DFT results

r2SCAN+SOC predicts that Al2ZnLa4 (R-3m) has an electronic density of states near the Fermi level (within about 0.2 eV) of 0.976 states/eV per atom.
DFT-PBEsol gives a (100)-oriented NiZrGe surface (Pnma) (9.8 Å thick) an electronic density of states near the Fermi level (within about 0.2 eV) of 0.603 states/eV per atom.
hybrid DFT (HSE06) gives the (0001) surface of NbGe2 (P6422) (13.5 Å film) an electronic density of states near the Fermi level (within about 0.2 eV) of 0.560 states/eV per atom.
DFT (r2SCAN) predicts that the (110) surface of Au2AgAl (P4/mmm) (6.6 Å film) (remark: doubtful) has an electronic density of states near the Fermi level (within about 0.2 eV) of 0.270 states/eV per atom.
HISS gives the (10-10) surface of Y6MnSn2 (P-62m) (7.0 Å film) an electronic density of states near the Fermi level (within about 0.2 eV) of 0.430 states/eV per atom, a spin polarisation in the vicinity of the Fermi level of -60.76 % and a maximum spin magnetic moment on a single atom of 4.492 μB.
DFT (r2SCAN) gives TaAlN2 (P3m1) an electronic density of states near the Fermi level (within about 0.2 eV) of 0.524 states/eV per atom, a Fermi velocity averaged over the Fermi surface of 2.473 10⁵ m/s, a shear modulus (VRH average) of 76.60 GPa, a polycrystalline Young's modulus (Hill) of 205.0 GPa, a C11 of 312.4 GPa and a C12 of 81.47 GPa.
MS0 gives Cu2NiBa (R3m) an electronic density of states near the Fermi level (within about 0.2 eV) of 0.536 states/eV per atom and a Fermi velocity averaged over the Fermi surface of 5.052 10⁵ m/s.
rMS-RPBEl gives a (100)-oriented Pd2W surface (Immm) (5.5 Å thick) an electronic density of states near the Fermi level (within about 0.2 eV) of 0.505 states/eV per atom.
DFT-PBEsol gives a (11-20)-oriented InNi2La surface (R-3m) (6.6 Å thick) an electronic density of states near the Fermi level (within about 0.2 eV) of 0.710 states/eV per atom.
DFT (r2SCAN) gives a (11-20)-oriented SnAuBa surface (P-6m2) (12.2 Å thick) an electronic density of states near the Fermi level (within about 0.2 eV) of 0.747 states/eV per atom.
BEEF-vdW predicts that a (110)-oriented Cu5Ag surface (P4/mmm) (3.7 Å thick) has an electronic density of states near the Fermi level (within about 0.2 eV) of 0.295 states/eV per atom.
MS-B86bl gives ordered W0.8Mo0.2 (I4/m) an electronic density of states near the Fermi level (within about 0.2 eV) of 0.472 states/eV per atom.
hybrid DFT (HSE06) gives a (110) film of Au2Al (about 10 Å thick, with Hg for the outermost Au) (remark: doubtful) an electronic density of states near the Fermi level (within about 0.2 eV) of 0.209 states/eV per atom.
HSE12s gives the (10-10) surface of Hf3PtAl3Ge2 (P-62m) (17.6 Å film) an electronic density of states near the Fermi level (within about 0.2 eV) of 0.442 states/eV per atom.
hybrid DFT (HSE06) predicts that NiPt2Mg (I4/mmm) has an electronic density of states near the Fermi level (within about 0.2 eV) of 0.228 states/eV per atom, a spin polarisation in the vicinity of the Fermi level of -7.31 % and a maximum spin magnetic moment on a single atom of 1.347 μB.
hybrid DFT (HSE06) predicts that a sheet of VMn3Te8 (R-3m) (1 layer) has an electronic density of states near the Fermi level (within about 0.2 eV) of 0.249 states/eV per atom, a spin polarisation in the vicinity of the Fermi level of 58.76 % and a maximum spin magnetic moment on a single atom of 3.914 μB.